First-principles data

polar o-HfO2 with 3.12% of the cations replaced by Ca and 1.56% of the O sites left vacant as compensation, (001) film, +3% epitaxial strain, one Hf31CaO63 SQS supercell
functional: r2SCAN+rVV10
mean atomic charge of Ca from Bader analysis: 1.59 e
mean atomic charge of Hf from Bader analysis: 2.73 e
mean atomic charge of O from Bader analysis: -1.37 e

polar o-ZrO2 with 3.12% of the cations replaced by Ca and 1.56% of the O sites left vacant as compensation, (001) film, 0% epitaxial strain, one Zr31CaO63 SQS supercell
functional: r2SCAN+rVV10
mean atomic charge of Ca from Bader analysis: 1.58 e
mean atomic charge of Zr from Bader analysis: 2.69 e
mean atomic charge of O from Bader analysis: -1.35 e

Ca-doped antipolar orthorhombic Pbca Hf0.5Zr0.5O2 with 3.12% Ca on the cation sites and 1.56% charge-compensating O vacancies on the O sites, epitaxially strained to the (111) plane of the polar phase at -3% biaxial strain, in its own lowest-energy orientation, single Zr16Hf15CaO63 SQS
functional: r2SCAN+rVV10
mean atomic charge of Ca from Bader analysis: 1.57 e
mean atomic charge of Hf from Bader analysis: 2.72 e
mean atomic charge of Zr from Bader analysis: 2.68 e
mean atomic charge of O from Bader analysis: -1.35 e